At the r²SCAN on r²SCAN+rVV10 geometries level, a surface Si atom (bonded to 3 O, and to N of the adsorbate; 1.4 Å below the adsorbate-free surface's top heavy atom) beside the adsorbed product of the step OH* + aniline → NHPh* + H2O on hydroxylated α-cristobalite SiO2(101) (single silanols, 4.9 OH/nm²) (surface coverage 0.61 nm⁻²) (remark: the product may have lower forms) shows a ground-state Bader charge of Si of 3.20 e and a Bader charge on core-ionised Si, counting the hole's positive charge of 3.41 e.
At the r²SCAN on r²SCAN+rVV10 geometries level, a surface Si atom (bonded to H and 3 Si; 0.3 Å below the adsorbate-free surface's top heavy atom) beside reacted HCl (split into Cl (on Si) and H (on Si)) on bare Si(100) slab with p(2×2) dimer buckling (surface coverage 0.85 nm⁻²) (remark: other products may be lower) shows a ground-state Bader charge of Si of 0.76 e and a Bader charge on core-ionised Si, counting the hole's positive charge of -0.69 e.
At the r²SCAN on r²SCAN+rVV10 geometries level, a surface Si atom (bonded to 4 Ni, and to S of the adsorbate; level with the adsorbate-free surface's top heavy atom) beside reacted MeSH (split into CH3S (on Si) and H (on Si)) on bare NiSi(010), in the setting Pnma, whose b is the shortest axis (coverage 0.89 per nm²) (remark: the thin slab distorts; the surface is metastable, as it has a lower form; other products may be lower) shows a ground-state Bader charge of Si of 0.72 e and a Bader charge on core-ionised Si, counting the hole's positive charge of -0.10 e.